Computed values

| Crystal | Space group | Theory | Result |
|---|---|---|---|
| ScInAu$_{2}$Se$_{3}$S | P1 | PET-MAD-S 1.6 (machine-learned potential) | shear modulus (Hill average) 15.35 GPa; Young's modulus (Hill average) 40.32 GPa; Poisson's ratio (Hill average) 0.314; longitudinal speed of sound in a polycrystal 2.852 km/s; transverse speed of sound in a polycrystal 1.486 km/s; elastic Debye temperature 170.3 K |
| Zn$_{7}$P | Fm$\bar{3}$m | PET-MAD-S 1.6 (machine-learned potential) | shear modulus (Hill average) 14.84 GPa; Young's modulus (Hill average) 41.92 GPa; elastic constant C11 146.4 GPa; elastic constant C12 46.33 GPa; elastic constant C44 4.45 GPa; Poisson's ratio (Hill average) 0.412 |
| Ga8P3As4Sb | Pm | PET-OMat-S+D3(BJ) (machine-learned potential) | shear modulus (Hill average) 40.23 GPa; Young's modulus (Hill average) 100.6 GPa; Poisson's ratio (Hill average) 0.251; Vickers hardness (empirical estimate) 6.074 GPa; longitudinal speed of sound in a polycrystal 4.951 km/s; transverse speed of sound in a polycrystal 2.855 km/s |
| Ta3Pd | Cmmm | PET-OMAD-S (machine-learned potential) | shear modulus (Hill average) 52.91 GPa; Young's modulus (Hill average) 145.6 GPa; Poisson's ratio (Hill average) 0.376; longitudinal speed of sound in a polycrystal 4.076 km/s; transverse speed of sound in a polycrystal 1.816 km/s; elastic Debye temperature 238.2 K |